the elementary step CH2NH* → CHNH* + H* over the silicon-terminated (021) facet of C49-phase TiSi2 (axis convention a < c < b) was studied in harmonic transition-state theory on rev-vdW-DF2 (remark: this method missed its lab check on barriers; the surface itself rearranges), where its log10 of the forward rate constant in s⁻¹ at 200 °C equals 6.4, its log10 of the forward rate constant in s⁻¹ at 300 °C equals 7.6 and its log10 of the forward rate constant in s⁻¹ at 400 °C equals 8.4.

The reaction Ge2H6(g) → Ge2H5* + H* (dissociative adsorption) at the two atoms of one dimer (bare Ge and bare Ge) on Ge(001)-(2×1) with all other surface sites capped by H (2.56 nm² simulation cell) was studied in r2SCAN+rVV10, where its ZPE contribution to the surface reaction barrier Ea, referenced to the adsorbed reactant equals -0.04 eV, its ΔZPE of the transition state relative to the separated reactants equals -0.03 eV, its change in zero-point energy on adsorption, before reaction equals 0.01 eV and its zero-point vibrational energy (ZPVE) correction to the reaction energy of the product relative to the separated reactants equals 0.03 eV.

the reaction Ti(NH2)(HF)F2* → Ti(NH2)F2* + HF* on N/Ti-terminated TiN(100) was studied in optB88-vdW//rev-vdW-DF2 (remark: the same calculation in rev-vdW-DF2 missed its lab check; freeing the products takes more than this barrier; a reactant or product has no intact minimum), where its ETS − EIS, with the adsorbed reactant as initial state equals 0.30 eV.

Within r2SCAN+rVV10, a full inhibitor layer of methanesulfonic acid (bound by MeSO3H → CH3SO3* + ½ H2) on W(110) (clean surface) (surface cell area 1.48 nm², 6.1 molecules nm⁻²) is found to have a mean d_O-W at the adsorbate-surface interface of 2.17 Å, a mean d_S-W at the adsorbate-surface interface of 3.00 Å, a Bader charge of the largest adsorbed moiety of a molecule, averaged over the molecules of -0.72 e and a shift in the slab cell's dipole moment on inhibitor coverage, relative to the uninhibited surface (positive end towards vacuum counted as positive) of 1.53 e Å.

HfO2 (P21/c) (baddeleyite structure, axes a < b < c, β = 100°, in biaxial tension in (010), equal strains in the plane, free along its normal) was studied in DFT-r2SCAN, where its average biaxial true stress at 0.8% equibiaxial strain equals 2.18 GPa, its average biaxial true stress at 2% equibiaxial strain equals 5.99 GPa, its average biaxial true stress at 3% equibiaxial strain equals 9.22 GPa and its average biaxial true stress at 4% equibiaxial strain equals 12.2 GPa.

Within RPBE//rev-vdW-DF2, the reaction Mo(N(CH3)2)* → Mo* + N(CH3)2* on Mo(110) precovered with 10.7 O per nm² (periodic surface cell of 1.12 square nanometres) (remark: the layer rearranges into a higher form than its reference, and a lower one may exist; the layer has a lower arrangement that the search missed; the barrier may be too high, as the path starts above the reactants' lowest state) is found to have an ETS − EIS, with the adsorbed reactant as initial state of 1.74 eV.

Within one-shot HSE06 on r2SCAN+rVV10 orbitals and geometries, a free-standing (101) film of 6 cation layers cut from polar orthorhombic (Pca21) ZrO2 (polar axis c, with 1 × (OH⁻ added on the positive face and H⁺ added on the negative face) per 37 Å² cell) (remark: not checked against measurements; sensitive to the arrangement of H; the k-mesh can miss a band edge) is found to have an ionization energy (IE) of the surface toward which the polarization points of 6.91 eV, an ionization energy (IE) at the face with negative polarization charge of 6.92 eV, an electron affinity (positive polarization face) of 1.62 eV, an EA (negative polar face) of 1.63 eV and a calculated Eg (counting any surface states) of 5.29 eV.

A C atom (bonded to O and 2 C, and to Rh of the surface; C-O 1.37 Å, C-C 1.47 to 1.52 Å, C-surface Rh 2.12 Å) of intact adsorbed hexafluoroacetylacetone (enol) on bare Rh(111) (coverage 1.01 per nm²) was studied in PBEsol ΔSCF on r2SCAN+rVV10 geometries (remark: not checked against measurements), where its core-level C 1s binding-energy shift (relative to C bonded to O and 2 C in gaseous Hhfac, 1.23, 1.43 and 1.54 Å from its heavy neighbours, after adding the adsorbate-free surface's work function) equals -3.59 eV.

Within DFT-r2SCAN, an O atom (bonded to 1 In, 2 Ga and 1 Zn; 3.87 Å from the defect) at an O vacancy holding one H (charge -1; as H on metal; the missing O was bonded to 3 Ga; nearest metals Ga at 1.4 Å, Zn at 2.0 Å, Ga at 2.3 Å, Zn at 3.0 Å and Ga at 3.2 Å) in amorphous 1:2:1 indium-gallium-zinc oxide (remark: such values missed their lab check; a learned potential made the glass; metals trap two of the electrons, and in HSE06 such forms are almost never as stable as charge +1) is found to have a nuclear quadrupole coupling constant C_Q of ¹⁷O of 2.61 MHz and a η (EFG) of 0.87.

Within HSE06+D3(BJ)//r2SCAN+rVV10, an individual copper atom adsorbed on Si(111) whose outermost atoms are each terminated by one chlorine atom (remark: the same calculation in r2SCAN+rVV10 missed its lab check on metal adatoms; the program warned about an electronic state) is found to have an adatom binding energy relative to the free atom (negative = bound) of -1.760 eV.

The O_i defect in α-GaN (M_tot = 1 μ_B at q = +1, M_tot = 0 μ_B at q = 0) was studied in DD-r2SCAN (remark: the same atoms are lower as another defect), where its transition level ε(0/+) measured from the VBM equals 1.42 eV and its transition level ε(0/+) measured down from the CBM equals 2.27 eV.

a Si dangling bond (backed by three O) with added SH near the interface of SiO2 on the polar faces of 4H-SiC (4.6 Å into the amorphous SiO2 from interface 1, the Si face, (0001), of 4H-SiC against SiO2) was studied in HISS (remark: one site in one model; the site was built around H, so may be tight; a lower structure may be missing; not checked against measurements), where its energy released on binding a free SH radical (positive if bound), charge 0 throughout equals 3.71 eV, its binding energy (positive if bound) relative to a free SH radical (Fermi level at the VBM of 4H-SiC) equals 1.30 eV, its binding energy (positive if bound) relative to a free SH radical (Fermi level at mid-gap of 4H-SiC) equals 3.14 eV and its binding energy (positive if bound) relative to a free SH radical (Fermi level at the CBM of 4H-SiC) equals 3.66 eV.

Within LAK on r2SCAN geometries, an O atom (bonded to 2 In and 1 Ga; 3.30 Å from the defect) at an O vacancy (charge 0; the missing O was bonded to 3 In and 1 Ga; nearest metals In at 1.7 Å, In at 2.2 Å, Ga at 2.2 Å, In at 2.3 Å and Ga at 3.5 Å) in amorphous InGaZnO4 (remark: such values missed their lab check; a learned potential made the glass; it may ionize in a larger cell) is found to have a nuclear quadrupole coupling constant C_Q of ¹⁷O of 4.35 MHz.

the transition state of the gas-phase addition MoO2Cl2 + BH3 → MoH(O)(BH2O)Cl2 (singlet path, step 2 of 2) was studied in ωB97X-D3(BJ), where its imaginary-mode wavenumber (magnitude) equals 183 1/cm and its net charge of the first reactant fragment from Hirshfeld population analysis equals -0.06 e.

Within detailed balance with unit sticking on optB88-vdW//rev-vdW-DF2, SiH3N(C(CH3)(NCH(CH3)2))(CH(CH3)2) adsorbed on the (111) surface of NiSi terminated by both Ni and Si (remark: the same calculation in rev-vdW-DF2 missed its lab check on binding energies) is found to have a desorption rate constant at 200 °C, log10(k/s⁻¹) of 4.6, a desorption rate constant at 300 °C, log10(k/s⁻¹) of 7.2 and a desorption rate constant at 400 °C, log10(k/s⁻¹) of 9.0.

Within DFT-PBEsol, Pca21-phase HfO2 with tin on 6.25% of its cation sites and charge-uncompensated vacancies on 1.56% of its O sites (relaxed lattice parameters and positions (zero stress), one Hf30Sn2O63 SQS, no configurational averaging) (remark: not checked against measurements) is found to have a cell parameter a of 5.241 Å, a lattice constant b of 5.010 Å and a cell length c of 5.055 Å.

Within ωB97M-V//PBE0-D3(BJ), the gas-phase reaction SiBr → Si + Br is found to have an enthalpy of bond dissociation at 298 K of 360.1 kJ mol⁻¹, a Gibbs energy change on reaction at 298 K and 1 bar of 332 kJ mol⁻¹, a Gibbs energy change on reaction at 500 K and 1 bar of 312 kJ mol⁻¹ and a Gibbs energy change on reaction at 700 K and 1 bar of 292 kJ mol⁻¹.

TaN (Fm-3m) (under uniaxial tension along [100], all other stress components relaxed) was studied in DFT-r2SCAN (remark: in r2SCAN the structure is unstable, or nearly so, even before it's strained), where its small-strain Young's modulus equals 725 GPa.

an isolated neutral Se–Mo atom pair (most stable electronic state found, E = 0 for the dissociated atoms) was studied in scalar-relativistic r2SCAN (remark: not checked against measurements), where its interatomic potential energy U(r) at r = 1.3 Å equals 45.76 eV, its interatomic potential energy U(r) at r = 1.4 Å equals 28.63 eV, its interatomic potential energy U(r) at r = 1.5 Å equals 17.02 eV, its interatomic potential energy U(r) at r = 1.6 Å equals 9.431 eV, its interatomic potential energy U(r) at r = 1.8 Å equals 1.165 eV and its interatomic potential energy U(r) at r = 2 Å equals -2.197 eV.

An O atom (bonded to 2 Hf at 2.01 to 2.10 Å and 1 Ta at 2.38 Å; 1.8 Å from the defect's centre; 2.2 Å into the amorphous HfO2 from the electrode's outer plane) at an O vacancy (3.8 Å into the amorphous HfO2 from the electrode's outer plane) in a stack of amorphous HfO2 between TaN(001) electrodes with 4.8 more O per nm² was studied in DFT-r2SCAN (remark: one small model of the interface; the stack has a lower, rebuilt form), where its ground-state Bader charge of O equals -1.36 e and its electron gain Δn at the core-hole site (bands within ~1 eV of EF) equals 0.00.

the gas-phase dissociative ionization e⁻ + WF5(OEt) → WF5 + OEt⁺ (rearranged) + 2 e⁻ was studied in r2SCAN-D4//ωB97X-D3(BJ) (remark: not checked against measurements), where its minimum energy thermochemically required for the reaction at 0 K equals 10.52 eV.

The Mg_C defect in 4H-SiC (polytype 4H, Mg relaxed away from the quasi-cubic C position, defect charge +2, 2 unpaired electrons, phonon scattering by carriers excluded, mean over directions) was studied in PBEsol (partly with r2SCAN force constants) + T-matrix and Boltzmann transport (remark: the same calculation in r2SCAN missed its lab check on dopants that give free carriers; the defect's scattering is probably a little low; leaves out scattering by the defect's spin or reorientation; may not be converged in the phonon mesh; from a small supercell, whose images affect the defect strongly), where its number density of defects degrading the 300 K lattice thermal conductivity by 10% equals 2.3e+18 cm⁻³ and its number density of defects degrading the 300 K lattice thermal conductivity by 50% equals 3.6e+19 cm⁻³.

Within HSE06 on r2SCAN geometries, an O atom (bonded to 2 Ga and 1 Zn; 3.25 Å from the defect) at interstitial H (charge -1; as a hydroxyl; nearest metals Zn at 2.3 Å, Ga at 2.3 Å, Ga at 2.5 Å, Ga at 3.2 Å and Zn at 3.3 Å) in amorphous GaZnO_x (Ga/Zn = 1/1) (remark: such values missed their lab check; a learned potential made the glass; it may ionize in a larger cell; metals trap two of the electrons, and in HSE06 such forms are almost never as stable as charge +1; includes a lasting rearrangement of the glass) is found to have a nuclear quadrupole coupling constant C_Q of ¹⁷O of 4.84 MHz.

a parallel bilayer of PtS2 on H-MoTe2 in AbA AbC stacking (sites lettered from the bottom, anions in capitals, strained to a common lattice) was studied in HSE06-D3(BJ) on r2SCAN+rVV10 geometries (remark: not checked against measurements), where its electrostatic potential offset between vacuum plateaus (top minus bottom) equals -54.5 mV.

An O atom (bonded to 3 In and 1 Zn; 2.56 Å from the defect) at an O vacancy holding one H (charge -1; as H on metal; the missing O was bonded to 3 In and 1 Zn; nearest metals In at 1.9 Å, In at 2.2 Å, In at 2.2 Å, In at 2.4 Å and Zn at 2.9 Å) in amorphous 4:2:3 indium-gallium-zinc oxide was studied in DFT-r2SCAN (remark: not checked against measurements; a learned potential made the glass; it may ionize in a larger cell; metals trap two of the electrons, and in HSE06 such forms are almost never as stable as charge +1; without the cell's charged background, about 0.2 eV higher per unit of positive charge; with the core hole its sign may differ), where its O 1s binding energy shift without final-state effects, relative to the O average in the defect-free film equals 0.04 eV and its O 1s BE shift (initial state only, same atom, defective minus pristine) equals 0.42 eV.

RuCl2(CO)3* + AlH3* → RuCl(CO)3* + AlH3Cl* on RuAl(100) (Al termination) was studied in r2SCAN+rVV10//rev-vdW-DF2 (remark: this method puts whole depositions too far uphill), where its energy change of the surface reaction, each species adsorbed on its own equals -1.23 eV.

Within transition-state theory on rev-vdW-DF2//r2SCAN+rVV10, the reaction [C2H5S2]* + MoO2Cl2 → Cl* + [C2H5S2]MoO2Cl at a full inhibitor layer of 1,2-ethanedithiol (bound by ethanedithiol + OH* → C2H5S2* + H2O; 2.7 per nm²), less one molecule per cell, on OH-terminated amorphous Al2O3 (7.2 OH nm⁻²) (at a gas pressure of 10 Pa, in a 1.11 nm² simulation cell) (remark: not checked against measurements; one patch of a glass that a learned potential made; the slab has a lower form; with estimated vibrations) is found to have a base-10 logarithm of the per-site net rate in s⁻¹ at 250 °C, assuming no competing reactions of 3.3, a base-10 logarithm of the per-site net rate in s⁻¹ at 400 °C, assuming no competing reactions of 2.2 and a base-10 logarithm of the per-site net rate in s⁻¹ at 550 °C, assuming no competing reactions of 1.6.

Within TASK, amorphous indium-gallium-zinc oxide with a cation ratio of In:Ga:Zn = 1:4:1 (remark: a learned potential made the glass; not checked against measurements) is found to have a mean electron effective mass, me* of 0.322 m₀.

Si3Ge (space group P-4m2) in which As replaces 2.08% of the Si atoms (7.5×10²⁰ cm⁻³) (ordered alloy, periodic array of neutral dopants, site beside 2 Si and 2 Ge, at the undoped r2SCAN lattice, site symmetry mm2, no spin-orbit coupling) was studied in DFT-r2SCAN (remark: not checked against measurements; another form is close in energy, and other methods may prefer it), where its VBM energy of the doped crystal relative to the pristine VBM, after alignment at the host cores equals -0.053 eV, its Bloch spectral weight of the VB edge equals 99 %, its As contribution to the valence band maximum equals 1.6 %, its doping-induced conduction band edge shift (aligned at the host cores) equals -0.038 eV, its unfolded spectral weight of the conduction band minimum equals 99 % and its arsenic character of the conduction band edge equals 1.9 %.

Within PBEsol on r2SCAN geometries, an extra ruthenium atom in CH2-bridged organosilicate glass (SiCOH) with a CH2 bridge fraction of 0.25 (averaged over the lowest-energy site in each cell) (remark: not checked against measurements; the glass is a bond-switching model; an electronic state is unsure; this method may prefer other sites; inside a band) is found to have a transition level ε(2+/3+) measured from the VBM of -0.83 eV.

V_O near the a-HfO2/a-InGa3Zn2O8 interface (3.0 Å from interface 2 in a-HfO2, coordinated by 3 Hf) was studied in DFT-HSE06 (remark: one site in one model; not converged with the cell's size; a lower structure may be missing; this method missed its lab check), where its Hubbard U of the defect level, U_eff, with q = +1 as the middle charge state equals -0.34 eV.

Within ωB97M(2)//PBE0-D3(BJ), the gas-phase reaction Ir(allyl)(C2H4)2 + NH3 → Ir(NH2)(C2H4)2 + propene (remark: not checked against measurements; the saddle lies below the separated products; the barrier from the reactants' complex may be much higher) is found to have a one-step barrier height in enthalpy at 298 K with respect to the free reactants of 112.3 kJ mol⁻¹.